Computed values

r2SCAN+rVV10 gives BaSe$_2$ (C222$_1$) (temperature: 300) a κ$_L$,c(300 K) from DFT (r2SCAN) + phonon BTE of 1.52 W/(m·K).

r2SCAN meta-GGA predicts that Sc$_4$Ga$_4$Ti$_7$GeNb$_4$Sb$_4$O$_{48}$ (Cm) has an enthalpy of formation of -2.73 eV atom⁻¹.

r2SCAN meta-GGA predicts that a (110)-oriented Ca$_2$Ge$_3$O$_8$ surface (C2/m) has a surface energy per unit area of 0.98 J/m².

r2SCAN+rVV10 predicts that CsTaB$_2$O$_6$ (Pmn2$_1$) has a net spin moment of 0.00 Bohr magnetons per atom.